Ir₂Nb₃Ti₃ (space group R32)
functional: DFT (PBEsol)
density of states within about 0.4 eV of the Fermi level: 0.837 states/eV per atom